r2SCAN + Boltzmann transport with a constant mean free path run on Mo2C (Pbcn), r2SCAN structure, axes a < c < b (remark: not checked against measurements) finished: relative resistivity change in a transverse magnetic field (orbital effect, averaged over three axes, B times mean free path of 100 T nm) = 3.1 %, relative resistivity change in a transverse magnetic field (orbital effect, averaged over three axes, B times mean free path of 1000 T nm) = 61 %, three-axis-averaged longitudinal orbital magnetoresistance at Bλ = 100 T·nm = 1.6 %, three-axis-averaged longitudinal orbital magnetoresistance at Bλ = 1000 T·nm = 26 %
HSE06 + Boltzmann transport with a constant mean free path run on Re₃N (No. 187), r2SCAN structure (remark: not checked against measurements) finished: relative resistivity change in a transverse magnetic field (orbital effect, averaged over three axes, B times mean free path of 100 T nm) = 0.22 %, relative resistivity change in a transverse magnetic field (orbital effect, averaged over three axes, B times mean free path of 1000 T nm) = 9.5 %, three-axis-averaged longitudinal orbital magnetoresistance at Bλ = 100 T·nm = 0.055 %, three-axis-averaged longitudinal orbital magnetoresistance at Bλ = 1000 T·nm = 2.4 %